| Formula | Symmetry | Case | Functional | Remark | Result | lab value |
|---|---|---|---|---|---|---|
| tetragonal Pt1 Sr1 Ti1 | #129 | - | PBEsol+DMFT | - | largest local d moment surviving at long times in the paramagnet 0.228 Bohr magnetons; largest instantaneous d-electron local moment 1.667 Bohr magnetons; quasiparticle mass renormalization 1.147 | - |
| rhombohedral Cu1 Rh1 Se2 | #166 | - | r2SCAN | - | formation energy -0.23 eV per atom | - |
| tetragonal Ba2 O6 Sn1 Ta1 | #123 | at 4 GPa | r2SCAN-L | - | volume per atom 14.2 Å³ per atom | - |
| cubic Al1 Ir1 Li1 Ta1 | #216 | at 12 GPa | PBEsol+D3(BJ)-ATM | doubtful | static k value 30.6 | - |
| CsNaCdO2 | C2/m | - | HSE06 | - | theoretical min. direct gap 2.554 eV | - |
| Ba2Cu3AgO4 | C2/m | - | PBEsol | - | static k value 17.1 | - |
| AgSnSb | F-43m | +2.25% uniaxial strain along [001], other dimensions held | PBEsol+D3(BJ) | - | lowest optical-branch frequency at the BZ center (negative for an imaginary mode) 71.05 cm^-1 | - |
| tetragonal Al4 Fe1 Ni3 | #123 | +1.2% biaxial strain in the (100) plane | r2SCAN | - | lattice constant c 11.52 Å; crystallographic density Dx 5.973 g/cm^3; mean nearest-neighbor separation 2.473 Å; shortest center-to-vertex distance in the Fe coordination polyhedron 2.444 Å; d_max from Fe to its first coordination shell 2.444 Å; strain component in the direction normal to (100) -1.144 % | - |
| rhombohedral Hf1 Se2 | #166 | - | rVV10 | - | a 3.797 Å; lattice constant c 19.04 Å; crystallographic density Dx 7.053 g/cm^3; mean nearest-neighbor separation 2.706 Å | Hf1 Se2 (P-3m1): density 7.46 g/cm³ |
| Rb4Au4Se2TeS | Imm2 | - | r2SCAN | - | electron band mass 0.43 mₑ | - |
| Al6PAs5 | C222 | - | PBEsol | without LO-TO splitting | highest Γ-point phonon frequency 415 cm^-1 | - |
| tetragonal Ni1 Si2 Ti1 | #129 | - | r2SCAN | - | electronic DOS in a window of about ±0.2 eV centered on the Fermi energy 0.686 states/eV per atom; VRH shear modulus G 98.07 GPa; polycrystalline Young's modulus (Hill) 238.8 GPa; elastic stiffness coefficient c11 264.9 GPa; elastic stiffness coefficient c12 104.8 GPa; elastic stiffness coefficient c13 85.23 GPa | - |
| monoclinic S4 Ti1 V1 | #10 | on the lattice of HfVS4 | rVV10 | without LO-TO splitting | highest Γ-point phonon frequency 326 cm^-1 | - |
| Ni3Au3Pd2 | C222 | - | EAM (force field) | - | polycrystalline shear wave velocity 1.618 km/s; ΘD (elastic) 224.0 K | - |
| rhombohedral Cu3 Rh2 | #166 | +1% biaxial strain in the (0001) plane | SG4 | - | electronic DOS in a window of about ±0.2 eV centered on the Fermi energy 0.877 states/eV per atom; energy difference ΔE with respect to the unstrained lattice 3.127 meV atom⁻¹; average in-plane stress (σxx + σyy)/2 (tensile > 0) 3.955 GPa | - |
| tetragonal Ag1 W1 Zn2 | #123 | - | r2SCAN+SOC | - | theoretical E_gap 0.00 eV | - |
| tetragonal Al2 As1 In1 P2 | #119 | -3.6% uniaxial strain along [110] | HSEsol | - | theoretical E_gap 1.75 eV | - |
| NbW2C | Cmcm | - | r2SCAN | - | formation energy 0.04 eV per atom | - |
| CrNb2CN2 | Immm | - | HSE06 | - | theoretical E_gap 0.00 eV | - |
| tetragonal Ba1 Ca1 | #123 | - | PBEsol | - | electron-phonon coupling constant λ 0.402; electron mean free path λ (300 K) 3.658 nm | - |
| HfRu2TiO8 | Cmmm | - | LDA | - | volume per atom 10.7 Å³ per atom | - |
| cubic O1 Sc1 Y3 | #221 | - | LDA (VWN) | - | theoretical E_gap 0.00 eV | - |
| monoclinic Cu1 K1 Mg1 Se2 | #13 | at 4 GPa | r2SCAN | - | theoretical min. direct gap 2.172 eV | - |
| tetragonal Au1 La2 Li1 O2 Te2 | #115 | - | HSE06 | - | theoretical E_gap 2.07 eV | - |
| Se1 Zn1 | - | -1.5% uniaxial strain along [001] | PBE0-1/3 | - | theoretical E_gap 3.65 eV | unstrained Se1 Zn1 (F-43m): band gap 2.58 eV (298 K) |
| rhombohedral Ca1 F6 Ti1 | #148 | - | HSE06 | - | theoretical min. direct gap 7.133 eV | - |
| orthorhombic Ca1 Ga1 Lu1 Si1 | #38 | - | SCAN | - | theoretical E_gap 0.00 eV | - |
| orthorhombic C1 N1 Ti2 | #36 | - | HSE06 | doubtful: it includes the strain energy of another functional's geometry | formation energy -0.86 eV per atom | - |
| beta-Si3N4 | - | +1.5% biaxial strain in the (0001) plane | GFN1-xTB (tight binding) | - | theoretical min. direct gap 4.843 eV | unstrained Si3N4 (γ, spinel, Fd-3m): band gap 5.05 eV (direct) |
| trigonal O6 Pb1 Ra1 Se1 | #149 | - | mTASK | - | electron band mass 0.55 mₑ | - |
| Mg3ZrIr4 | Im-3m | - | PET-OMat-S (machine-learned potential) | - | polycrystalline longitudinal sound velocity 4.657 km/s; polycrystalline shear wave velocity 2.539 km/s; ΘD (elastic) 335.8 K | - |
| tetragonal In1 N2 Sc1 | #141 | +1.5% biaxial strain in the (001) plane | HSE06 | - | theoretical E_gap 2.60 eV | - |